Formula  Case  Theory  Remark  ¹⁷O quadrupolar coupling constant C_Q [MHz]  Electric field gradient asymmetry parameter
amorphous phase of InGaZnO4 (270 K/ps quench)  O atom (bonded to 2 Ga and 1 Zn; 3.80 Å from the defect) at interstitial H (charge -1; as a hydroxyl; nearest metals Zn at 2.5 Å, In at 2.5 Å, In at 2.7 Å, Zn at 2.7 Å and Zn at 2.8 Å)  DFT-r2SCAN  such values missed their lab check; a learned potential made the glass; the structure isn't a minimum in HSE06; it may ionize in a larger cell; metals trap two of the electrons, and in HSE06 such forms are almost never as stable as charge +1; includes a lasting rearrangement of the glass; the sign means little, as η is near 1  -4.12  0.94